Calculations on substitutional F on the O site neighboring an O vacancy (F_O–V_O) in hexagonal La₂O₃ (charge -3, spin 1, on the O site with 6 La at a mean 2.73 Å and the O site with 4 La at a mean 2.39 Å, about C1 symmetry, nucleus: La with 6 O at 2.41 to 2.94 Å, 3.71 Å from the atom with the most spin) with HSE06 (remark: hardly checked against measurements for such a metal; the ground state is unsure; the orbital term is left out, and may be large; the isotropic part lacks core polarization) yield a ¹³⁹La isotropic hyperfine coupling constant of -12.7 MHz and a b(¹³⁹La) (A∥ = a_iso + 2b) of -3.30 MHz.